Computed values

GGA-PBEsol gives Heusler Ni₂TiAl a lowest principal resistivity ρ_min at 300 K (phonon scattering only) of 42.09 uOhm cm, an electrical resistivity anisotropy ratio (max/min) of 1.00, a phonon contribution to the electrical resistivity at 77 K (Ziman formula) of 7.66 uOhm cm, a temperature coefficient of the phonon-limited resistivity at 300 K of 0.354 % per K, a Drude scattering time τ at 300 K of 6.4 fs and a plasma frequency (PBEsol) of 4.25 eV.
r²SCAN predicts that BaSi in Cmcm, #63 (spin-orbit: if heavy) has a lowest principal resistivity ρ_min at 300 K (phonon scattering only) of 34.29 uOhm cm, an electrical resistivity anisotropy ratio (max/min) of 4.91, a ρ_ph(77 K) from Ziman's formula (r2SCAN, with any SOC correction) of 11.21 uOhm cm, a phonon-limited TCR at 300 K (r2SCAN, including any SOC correction) of 0.363 % per K, a Drude relaxation time at 300 K (r2SCAN, with any spin-orbit correction) of 24.0 fs and a ħω_p (r2SCAN, incl. any SOC correction) of 1.71 eV.
GGA-PBEsol gives Fe₃Co₄Ga in R3̄m, #166 a lowest principal resistivity ρ_min at 300 K (phonon scattering only) of 3.78 uOhm cm, an average phonon-limited current spin polarization of 96 %, a magnitude of the average transport spin polarization (electron–phonon scattering only) of 96 % and a phonon-limited current spin polarization P, maximized over direction of 98 %.
GGA-PBEsol gives Sc₃Se₄ in Cmmm, #65 a lowest principal resistivity ρ_min at 300 K (phonon scattering only) of 24.19 uOhm cm, an electrical resistivity anisotropy ratio (max/min) of 1.08, a phonon contribution to the electrical resistivity at 77 K (Ziman formula) of 3.14 uOhm cm, a temperature coefficient of the phonon-limited resistivity at 300 K of 0.375 % per K, a Drude scattering time τ at 300 K of 15.4 fs and a plasma frequency (PBEsol) of 3.57 eV.
r²SCAN gives Li₃Pd₄Sn₁₁ in Amm2, #38 a lowest principal resistivity ρ_min at 300 K (phonon scattering only) of 36.09 uOhm cm.
r²SCAN predicts that MgAg2 in Cmcm has a lowest principal resistivity ρ_min at 300 K (phonon scattering only) of 3.96 uOhm cm.
r²SCAN gives HfNb₃C₄ in C2/m, #12 a lowest principal resistivity ρ_min at 300 K (phonon scattering only) of 26.98 uOhm cm, an electrical resistivity anisotropy ratio (max/min) of 1.08, a phonon-limited resistivity at 77 K from the Ziman formula (r2SCAN) of 3.29 uOhm cm, a phonon-limited temperature coefficient of resistivity α (r2SCAN, 300 K) of 0.420 % per K, a Drude relaxation time at 300 K (r2SCAN) of 5.0 fs and an intraband plasma energy at the r2SCAN level of 5.86 eV.
r²SCAN gives LaPd5 in Cmmm a lowest principal resistivity ρ_min at 300 K (phonon scattering only) of 10.71 uOhm cm.
GGA-PBEsol predicts that Sc2TiN3 in P-3m1 has a lowest principal resistivity ρ_min at 300 K (phonon scattering only) of 15.76 uOhm cm, an electrical resistivity anisotropy ratio (max/min) of 1.92, a phonon contribution to the electrical resistivity at 77 K (Ziman formula) of 0.89 uOhm cm, a temperature coefficient of the phonon-limited resistivity at 300 K of 0.491 % per K, a Drude scattering time τ at 300 K of 12.8 fs and a plasma frequency (PBEsol) of 4.52 eV.
r²SCAN predicts that YAlC in Cmcm, #63 has a lowest principal resistivity ρ_min at 300 K (phonon scattering only) of 14.18 uOhm cm.
r²SCAN predicts that BaCu₂Ga in P6₃/mmc, #194 (spin-orbit: if heavy) has a lowest principal resistivity ρ_min at 300 K (phonon scattering only) of 18.52 uOhm cm, an electrical resistivity anisotropy ratio (max/min) of 10.93, a ρ_ph(77 K) from Ziman's formula (r2SCAN, with any SOC correction) of 5.84 uOhm cm, a phonon-limited TCR at 300 K (r2SCAN, including any SOC correction) of 0.342 % per K, a Drude relaxation time at 300 K (r2SCAN, with any spin-orbit correction) of 7.0 fs and a ħω_p (r2SCAN, incl. any SOC correction) of 5.12 eV.
r²SCAN gives NdTh2As3 in Immm a lowest principal resistivity ρ_min at 300 K (phonon scattering only) of 15.99 uOhm cm.